amorphous Ga-Zn oxide (Ga:Zn = 2:1), O atom (bonded to 2 Ga and 1 Zn; 3.01 Å from the defect) at interstitial H (charge -1; as H on metal; nearest metals Ga at 1.6 Å, Ga at 2.5 Å, Zn at 2.6 Å, Ga at 2.9 Å and Ga at 3.1 Å) | LAK on r²SCAN geometries (remark: such values missed their lab check; a learned potential made the glass; usually not the lowest form at this charge) | C_Q(¹⁷O) 4.89 MHz
amorphous In-Ga-Zn-O (In:Ga:Zn = 1:1:4), O atom (bonded to 2 Ga and 1 Zn at 1.84 to 1.95 Å), quenched structure 5, no defects | HSE06 on r²SCAN geometries (remark: such values missed their lab check; a learned potential made the glass; the sign means little, as η is near 1) | C_Q(¹⁷O) 5.59 MHz
amorphous indium zinc oxide with an atomic In:Zn ratio of 1:5, O atom (bonded to 4 Zn; 2.79 Å from the defect) at an O vacancy holding one H (charge -1; as H on metal; the missing O was bonded to 4 Zn; nearest metals Zn at 1.9 Å, Zn at 1.9 Å, Zn at 2.0 Å, Zn at 2.5 Å and In at 3.0 Å) | LAK on r²SCAN geometries (remark: such values missed their lab check; a learned potential made the glass; it may ionize in a larger cell; metals trap two of the electrons, and in HSE06 such forms are almost never as stable as charge +1) | C_Q(¹⁷O) 3.54 MHz
amorphous In-Ga-Zn oxide (In:Ga:Zn = 1:2:1), O atom (bonded to 3 Ga; 3.68 Å from the defect) at an O vacancy with one H 3.9 Å away (charge -1; as H on metal; the missing O was bonded to 1 In, 2 Ga and 1 Zn; the metals nearest to the vacant site are Ga at 1.8 Å, In at 2.0 Å, In at 2.2 Å, Zn at 2.5 Å and In at 3.2 Å) | HSE06 on r²SCAN geometries (remark: such values missed their lab check; a learned potential made the glass; the structure isn't a minimum in HSE06; metals trap two of the electrons, and in HSE06 such forms are almost never as stable as charge +1) | C_Q(¹⁷O) 5.60 MHz